{"compound": "trigonal Ni2CaF6", "space_group": "#162", "system": "at a temperature of 300 K", "method": "r²SCAN+U", "intragranular κ_lat along the a axis (grain size 100 nm) [W/m·K]": 6.4, "intragrain lattice thermal conductivity along b for a grain size of 100 nm [W/m·K]": 6.4, "intragrain lattice thermal conductivity along c for a grain size of 100 nm [W/m·K]": 4.1}
{"compound": "triclinic Na2S2O7", "space_group": "#2", "system": "conduction electrons", "method": "r²SCAN with spin–orbit coupling", "maximum power factor divided by relaxation time at 300 K [×10¹⁰ W/(m K² s)]": 3.2, "maximum power factor divided by relaxation time at 600 K [×10¹⁰ W/(m K² s)]": 8.7, "maximum power factor divided by relaxation time at 900 K [×10¹⁰ W/(m K² s)]": 16}